Within DFT (r2SCAN), a substitutional Tc impurity at the Mg site (Tc_Mg) in magnesium oxide (MgO) (net spin 2 μB at charge +1 and 1 μB at charge 0) (remark: such values missed their lab check) is found to have an E_rel (q = +1, from the q = 0 geometry) of 1.14 eV, a mean number of phonons emitted (Huang–Rhys factor) on relaxing in charge state +1 from the charge 0 geometry of 14, an effective mode energy in charge state +1, one-dimensional +1/0 configuration coordinate of 76 meV, an E_rel (q = 0, from the q = +1 geometry) of 1.17 eV, a mean number of phonons emitted (Huang–Rhys factor) on relaxing in charge state 0 from the charge +1 geometry of 15 and an effective mode energy in charge state 0, one-dimensional +1/0 configuration coordinate of 75 meV. The removal of one surface atom as Ag(g) on bare Ag(111) following oxygen adsorption, 6.9 × 10¹⁴ cm⁻² O added (0.86 nm² cell) was studied in rev-vdW-DF2//r2SCAN+rVV10 (remark: not checked against measurements; a rebuilt layer, which a real surface needn't reach; an upper bound), where its minimum removal energy over the sites sampled, any ligands coming from the surface equals 2.91 eV. Within B2GP-PLYP-D3(BJ)//ωB97X-D3(BJ), the gas-phase dissociative electron attachment e⁻ + AlCl2(iPr-amd) → AlCl2 + iPr-amd⁻ (iPr-amd: N,N'-diisopropylacetamidinato) (remark: not checked against measurements) is found to have a thermochemical threshold at 0 K of 3.60 eV. A substitutional Re impurity at the Zn site (Re_Zn) in zinc oxide (ZnO) (net spin 2 μB at charge +3 and 3 μB at charge +2) was studied in hybrid DFT (HSE06) (remark: from an extrapolated curve; such barriers missed their lab check, and real ones can be far lower), where its classical activation energy for electron capture at charge +3, from the CC diagram equals 0.12 eV, its Marcus barrier height for electron trapping at the defect with charge +3 equals 0.12 eV and its Marcus barrier height for hole trapping at the defect with charge +2 equals 0.11 eV. Within r2SCAN ΔSCF, C on O's site next to Nb on Hf's site in monoclinic HfO2 (space group P21/c) (charge -1, on the O site with 4 Hf at 2.14 to 2.25 Å, atom: Hf with 6 O at 2.05 to 2.27 Å and 1 C at 2.20 Å, 2.2 Å from the defect) (remark: such values missed their lab check, which had only other elements; the frozen core may make Hf's shifts 10 to 20% too large) is found to have a Hf 4f binding energy shift with respect to the pristine bulk of -0.86 eV, an initial-state component of the hafnium 4f XPS chemical shift, referenced to the defect-free host of -0.59 eV and a screening contribution to the Hf 4f binding-energy shift with respect to the pristine crystal of -0.27 eV. A substitutional N impurity at the As site next to a substitutional Sn impurity at the Ga site (N_As–Sn_Ga) in gallium arsenide (GaAs) (charge 0, spin 1/2, about C3v symmetry, nucleus: As with 3 Ga at 2.45 to 2.46 Å and 1 Sn at 2.67 Å, 4.31 Å from the atom with the most spin, mean of 3 alike) was studied in r2SCAN on HSE06 geometries (remark: a mean over unlike nuclei or directions), where its eQV_zz/h at the ⁷⁵As nucleus equals 47.4 MHz and its net spin within the atom's Voronoi cell equals 0.080 electrons. a near-interfacial V_Si center in a HfSiO4-on-Si(001) stack (1.8 Å into the Si from interface 1, the upper (001) face of Si against HfSiO4, at a site bonded to 4 Si) was studied in DFT (r2SCAN) (remark: one site in one model; the defect moves or rebonds away from this site; includes a wider rearrangement of the stack; the same calculation in HSE06 missed its lab check), where its defect level (+1/0) above E_V of silicon equals 0.44 eV. Within RPBE, N interface diffusion at the Cu(111) ∥ α-Al2O3(0001) CSL interface (Al-terminated) (matched at 13:4 surface cells, rotated by 13.9°, Al2O3 strained by -4.2% and -4.2%) (remark: the same calculation in r2SCAN missed its lab check; an idealized interface; the cell's two interfaces act on each other across the thin layer) is found to have a ΔE_sub of N relative to the most stable N state there of 0.07 eV and an interstitial N energy relative to the most stable N site there of 0.00 eV. Within ωB97M-V//ωB97X-D3(BJ), the gas-phase formation of Si(NHNH2)(OCH3)3 and CH3OH from Si(OCH3)4 and N2H4 by protonolysis is found to have a κ_Eckart (highest TS, 100 °C) of 2.4, a κ_Eckart (highest TS, 200 °C) of 1.7, a κ_Eckart (highest TS, 300 °C) of 1.4 and a κ_Eckart (highest TS, 400 °C) of 1.3. anatase TiO2 with 1 Sc for Ti and 1 Cl for O in 16 formula units (lowest arrangement found, stress-free, space group Pm) was studied in r2SCAN+rVV10 (remark: not checked against measurements), where its relative contribution of O orbitals to the VB edge equals 0.94 and its relative contribution of Ti orbitals to the CB edge equals 0.97. Within hybrid DFT (HSE06), a substitutional Ti impurity at the Ga site next to the H interstitial (Ti_Ga–H_i) in beta-gallium oxide (space group C2/m, monoclinic) (charge +1, spin 1/2, on the Ga site with 6 O at a mean 2.00 Å, about C1 symmetry, nucleus: Ga with 4 O at 1.83 to 1.86 Å, 3.33 Å from the atom with the most spin) (remark: rough, as it's sensitive to the k-mesh; the isotropic part lacks core polarization) is found to have a ⁶⁹Ga isotropic hyperfine coupling of 39.7 MHz and a b(⁶⁹Ga) (axial hf term, A∥ = a + 2b) of 1.48 MHz. Within r2SCAN+rVV10, a neutral Ga atom on Al's site in AlAs(110) clean surface (1.36 nm² cell) is found to have a Bader partial charge on gallium in the outermost atomic layer of 0.69 e, a Bader atomic charge of Ga in layer 2 of 0.74 e, a q(Ga) from Bader partitioning, layer 3 of 0.77 e, a net Bader charge of the gallium atom in the fourth atomic layer of 0.79 e and a Bader atomic charge of Ga in layer 6 of 0.79 e. Within ωB97M(2) with measured sublimation enthalpies, the reaction Ru(hfac)2(CO)2(g) + 17 H2(g) → Ru(s) + 6 CO(g) + 6 CH4(g) + 12 HF(g) (hfac: hexafluoroacetylacetonate) (remark: the same calculation in ωB97M-V missed its lab check) is found to have an enthalpy of reaction at 298 K of -8.40 eV. Within rev-vdW-DF2, SiH3 adsorbed on Si-terminated CoSi2(111) precovered with 1.3 iPr-amd per nm² (1.49 nm² cell, iPr-amd: N,N'-diisopropylacetamidinate) (remark: this method missed its lab check on clean surfaces) is found to have a formation energy (reference species: SiH4(g), H2(g)) of -0.72 eV. MoCl5 on the α-cristobalite SiO2(101) facet with 4.9 Si–CH3 moieties per nm² (coverage 0.61 per nm², reacted: split into MoCH3Cl4 (with CH3 from the surface, unbound) and Cl (on Si), 1 Mo-Cl bond opened) was studied in rev-vdW-DF2//r2SCAN+rVV10 (remark: not checked against measurements; other products may be lower), where its E_ads for reactive adsorption from the gas phase (negative if exothermic) equals -0.26 eV. vacancy-compensated Na-substituted B1-ZnO (dopant cation fraction 8.33%, 4.17% of O sites empty) (stress-free, one quasi-random Zn44Na4O46 cell) was studied in HSE06 on r2SCAN+rVV10 geometries (remark: the same calculation in r2SCAN+rVV10 missed its lab check), where its ΔE relative to wurtzite equals 179.2 meV per formula unit. A substitutional F impurity at the O site next to a substitutional Y impurity at the Ti site (F_O–Y_Ti) in anatase titanium dioxide (space group I4_1/amd, tetragonal) (charge +1, spin 1/2, about C2v symmetry, nucleus: O with 3 Ti at 1.92 to 1.99 Å, 2.69 Å from the atom with the most spin, mean of 4 alike) was studied in PBEsol on HSE06 geometries (remark: a lower, rearranged state exists; the sign means little, as η is near 1), where its oxygen-17 quadrupole coupling constant (QCC) equals 1.12 MHz. An Al atom (bonded to 3 O at 1.78 to 1.79 Å and 2 F at 1.88 to 1.92 Å; bonded to the added F; 3.6 Å into the amorphous Al2O3 from the interface) at an O vacancy with added 2 F (charge 0; 2.3 Å into the amorphous Al2O3 from the interface) in a stack of Al2O3 on InGaZnO4 (both amorphous) was studied in PBEsol ΔSCF on HSE06 geometries (remark: atoms' shifts narrowly missed their lab check; one small model of the interface; the frozen core made Al's shifts 12% off in test molecules), where its XPS binding-energy shift of Al 2p from the same atom's defect-free value equals 0.94 eV, its Al 2p chemical shift due to initial-state effects, relative to the same atom in the defect-free system equals 0.82 eV and its final-state contribution to the Al 2p core-level shift relative to the same atom without the defect equals 0.12 eV. Within hybrid DFT (HSE06), a substitutional Ru impurity at the Nb site (Ru_Nb) in B-niobium pentoxide (remark: less sure for a partly filled d or f shell; the host's gap is unsure) is found to have a (2-/3-) thermodynamic transition level below the conduction band edge of 0.47 eV. Within r2SCAN+rVV10, the ligand transfer O* + COCl2 → O-COCl* + Cl*, which hands Cl to a top Al atom (originally bonded to 3 O) on clean a-Al2O3 (1.11 nm² cell) (remark: one patch of a glass that a learned potential made) is found to have a zero-point energy change upon adsorption prior to reaction of 0.05 eV. A substitutional Er impurity at the Mg site (Er_Mg) in ordered Mg0.25Zn0.75Se (space group P-43m, cubic) (an ordered alloy) was studied in DD-RSH-CAM + a hydrogenic model with r2SCAN's band mass (remark: this method missed its lab check; 4f levels left out), where its (+/0) thermodynamic transition level above the valence band edge equals 3.34 eV and its (+/0) thermodynamic transition level below the conduction band edge equals 0.03 eV. One impact of a neutral 35 eV Ar atom on p(2×1)-O/Mo(110) with O at 0.5 ML in 3-fold hollow sites (incident along the normal, aimed at a point 0.1 Å from the highest atom, which is O, on a line that passes 0.10 Å from O 1.1 Å above the top and 1.65 Å from Mo at the top, slab at 0 K, depths below the host's highest atom, negative above it) was studied in r2SCAN molecular dynamics (remark: one trajectory, not a mean), where its kinetic energy of the impinging particle at a simulation time of 73.2 fs equals 2.38 eV, its kinetic energy of the impinging particle at a simulation time of 91.4 fs equals 2.56 eV, its kinetic energy of the impinging particle at a simulation time of 109.5 fs equals 2.58 eV and its kinetic energy of the impinging particle at a simulation time of 127.5 fs equals 2.57 eV. antimony grain-boundary diffusion along the CSL Σ5 (210)[001] symmetric tilt boundary in face-centred cubic iridium was studied in DFT-PBEsol (remark: the same calculation in r2SCAN missed its lab check), where its ΔE_sub of Sb relative to the most stable Sb state there equals 0.00 eV, its substitutional antimony–iridium vacancy pair energy relative to the most stable antimony state there equals 0.18 eV and its energy penalty for Sb as an interstitial or interstitialcy relative to its most stable state there equals 1.83 eV. Within LAK on r2SCAN geometries, a Zn atom (bonded to 3 O; to 4 O without the defect; 1.75 Å from the defect) at an O vacancy (charge 0; the missing O was bonded to 1 In and 3 Zn; nearest metals Zn at 1.7 Å, In at 1.8 Å, Zn at 2.1 Å, Zn at 2.2 Å and Zn at 3.2 Å) in non-crystalline In-Zn oxide of metal composition In:Zn = 1:5 (remark: such values missed their lab check; a learned potential made the glass; includes a lasting rearrangement of the glass) is found to have a ⁶⁷Zn NQCC (C_Q) of -15.4 MHz.